First-principles data

- Al1 Ir2 W1 (#123): r2SCAN+SOC DOS near E_F (about ±0.2 eV) 0.209 states/eV per atom, mean Fermi speed 8.740 10⁵ m/s
- Pt1 S1 Te3 Ti1 (#156), neutral platinum-on-titanium antisite defect, 24-atom supercell: rVV10 DOS near E_F (about ±0.4 eV) 0.532 states/eV per atom, largest local magnetic moment (spin contribution) 0.000 Bohr magnetons
- Cu1 O4 Y2 (#139): MACE-MPA-0 (machine-learned potential) V/N 12.7 Å³/atom
- O3 V1 Zn1 (100) surface (#62), 5.1 Å thick film: PBEsol γ_surf 1.02 J m⁻²
- Ag3 Pt1 (#221), aluminum replacing platinum, on 1 of 8 sublattice sites: LDA (remark: doubtful: it includes the strain energy of another functional's geometry) substitution energy -0.95 eV
- La3Cu2Al3 (P21/m), Ni substituting for Cu, 1 in 8: HSE06 substitution energy -0.15 eV
- Al1 N1 Zr2 (11-20) surface (#166), 8.0 Å thick film: PBEsol γ_surf 2.03 J m⁻²
- Hf2 S2 Se4 Ti1, arsenic replacing sulfur in a sheet, on 1 of 6 sublattice sites: PBEsol work function 5.63 eV
- C1 Cr2 La1 Si2 (#123), neutral missing lanthanum atom, vs. pure elements, 24 atoms/cell: PBEsol defect formation energy 4.63 eV
- La2 O5 Sr2 (#64): r2SCAN (remark: doubtful) hole conductivity effective mass (directional harmonic mean) 1.568 m_e
- Bi2 Pb2 S5 (#164): LDA (remark: doubtful: it includes the strain energy of another functional's geometry) E_f -0.51 eV/atom
- Pt2 Se10 Zr3 (#12): PET-MAD-S 1.6+D3(BJ) (machine-learned potential) E_f -1.10 eV/atom
- CaMg2Pt (Pnma), neutral Ca vacancy, 32-atom cell: r2SCAN average outward movement of the atoms coordinating the defect site -0.046 angstrom, greatest distance moved by any host atom 0.165 angstrom
- wolframite-type zinc tungstate, cobalt replacing zinc, on 1 of 8 sublattice sites: CAM-B3LYP calculated largest energy gap near the Fermi level 7.046 eV, calculated HOMO-LUMO gap 7.046 eV, total magnetization of the cell 3 Bohr magnetons, largest local magnetic moment (spin contribution) 2.705 Bohr magnetons
- 1T-NbS2 (P-3m1), Ge substituting for Nb, 1 in 9: optB88-vdW DOS near E_F (about ±0.4 eV) 0.477 states/eV per atom
- Ni2 Pd1 Sn4 (10-11) surface (#166), 10.6 Å thick film: HSE06 DOS near E_F (about ±0.2 eV) 0.350 states/eV per atom
- B2 Ir5 Mg2 Zn1 (#127), platinum replacing iridium (14-fold site), on 1 of 20 sublattice sites: r2SCAN DOS near E_F (about ±0.4 eV) 0.313 states/eV per atom
- RhBi4 (P4/nbm), (110) surface, 13.3 Å film: PBEsol γ_surf 0.61 J m⁻²
- Al3 Ga2 P5 (#44): MACE-MPA-0 (machine-learned potential) modulus of rigidity (Hill average) 42.94 GPa, Young's modulus (Voigt–Reuss–Hill average) 111.0 GPa, polycrystalline Poisson's ratio ν (Hill average) 0.293, empirical Vickers hardness estimate 6.484 GPa, longitudinal acoustic velocity (polycrystalline average) 6.995 km/s, speed of sound (shear waves, polycrystal) 3.785 km/s
- V2Ru3 (I4/mmm): HSEsol DOS near E_F (about ±0.4 eV) 0.515 states/eV per atom
- MAX-phase Ta2GaC: r2SCAN+D3(BJ) DOS near E_F (about ±0.4 eV) 0.331 states/eV per atom
- BaSi2 (R-3m), As substituting for Si (site 2 of 2), 1 in 16: PBEsol DOS near E_F (about ±0.4 eV) 0.351 states/eV per atom
- Ag7 Cu1 (110) surface (#123), 8.1 Å thick film: r2SCAN (remark: doubtful) DOS near E_F (about ±0.2 eV) 0.324 states/eV per atom
- Ge1 Si5 (010) surface (#13), H-capped slab of thickness 10.9 Å: HISS (remark: doubtful: the cell's symmetry or starting geometry may have kept it from a lower structure) VBM depth below vacuum 5.57 eV